compound	symmetry	case	functional	remark	result
Mg3Zn18S9P2Te10	Cm	far pair	DFT (LDA)	doubtful: it includes the strain energy of another functional's geometry	defect–defect interaction energy (negative if attractive) 0.005 eV
As1 Au2 P1 Sr2	P-6m2	P_As×, 24-atom cell, from the pure elements	SCAN+rVV10	-	E_form 0.01 eV